DFT results

Calculations on the homogeneous gas-phase step Sc(N(CH3)2)3 + NH2 ⟶ NH3 + Sc(CH3NCH2)(N(CH3)2)2 with transition-state theory with Eckart tunneling on ωB97M-V//ωB97X-D3(BJ) (remark: not checked against measurements; in ωB97M-V at 300 °C it's limited by collisions, so only an upper bound; overstated, as the saddle lies below the reactants) yield a log10 of the reaction efficiency k/k_coll at 100 °C in the high-pressure limit of 0.0, a log10 of the reaction efficiency k/k_coll at 200 °C in the high-pressure limit of 0.0, a log10 of the reaction efficiency k/k_coll at 300 °C in the high-pressure limit of 0.0 and a log10 of the reaction efficiency k/k_coll at 400 °C in the high-pressure limit of 0.0.
Calculations on the gas-phase ligand exchange Zr(N(CH3)2)4 + BH3 → ZrH(N(CH3)2)3 + BH2N(CH3)2 with transition-state theory with Eckart tunneling on ωB97M-V//ωB97X-D3(BJ) (remark: not checked against measurements; in ωB97M-V at 300 °C it's limited by collisions, so only an upper bound; a lower saddle may exist; overstated, as the saddle lies below the reactants; the pair may be trapped as a complex) yield a log10 of the reaction efficiency k/k_coll at 100 °C in the high-pressure limit of 0.0, a log10 of the reaction efficiency k/k_coll at 200 °C in the high-pressure limit of 0.0, a log10 of the reaction efficiency k/k_coll at 300 °C in the high-pressure limit of 0.0 and a log10 of the reaction efficiency k/k_coll at 400 °C in the high-pressure limit of 0.0.
Calculations on the reaction of VCl4 with CH3OH to form V(CH3O)Cl3 and HCl in the gas phase with transition-state theory with Eckart tunneling on ωB97M-V//ωB97X-D3(BJ) (remark: this method missed its lab check on rates) yield a log10 of the reaction efficiency k/k_coll at 100 °C in the high-pressure limit of -6.5, a log10 of the reaction efficiency k/k_coll at 200 °C in the high-pressure limit of -6.1, a log10 of the reaction efficiency k/k_coll at 300 °C in the high-pressure limit of -5.7 and a log10 of the reaction efficiency k/k_coll at 400 °C in the high-pressure limit of -5.4.
Calculations on the gas-phase abstraction Rh(EtCp)(CO)2 + O → Rh(cyclo[C(CHCH3)CHCHCHCH])(CO)2 + OH with transition-state theory with Eckart tunneling on ωB97M-V//ωB97X-D3(BJ) (remark: not checked against measurements; overstated, as the saddle lies below the reactants) yield a log10 of the reaction efficiency k/k_coll at 100 °C in the high-pressure limit of 0.0, a log10 of the reaction efficiency k/k_coll at 200 °C in the high-pressure limit of -0.1, a log10 of the reaction efficiency k/k_coll at 300 °C in the high-pressure limit of -0.4 and a log10 of the reaction efficiency k/k_coll at 400 °C in the high-pressure limit of -0.7.